{"compound": "C2Si3", "space_group": "No. 8", "method": "PBE", "mean distance from Si to its nearest neighbour [Å]": 1.984}